Calculated properties

| Crystal | System | Method | Remark | Result |
|---|---|---|---|---|
| an isolated pair of neutral Ga and Os atoms | lowest electronic state found, the interaction energy over the bare nuclei's repulsion | scalar-relativistic r2SCAN | not checked against measurements; lacks spin-orbit coupling, which matters here | screening function χ at an internuclear separation of 1.6 Å 0.000429; screening function χ at an internuclear separation of 1.8 Å 8.42e-05; screening function χ at an internuclear separation of 2 Å -8.73e-05; screening function χ at an internuclear separation of 2.2 Å -0.000177 |
| formation of Mo(CO)3* and NH2* from Mo(NH2)(CO)3* on the Mo/N-terminated (001) facet of β-phase Mo2N | - | RPBE//rev-vdW-DF2 | this method puts whole depositions too far uphill | reaction energy with each species adsorbed separately 0.47 eV |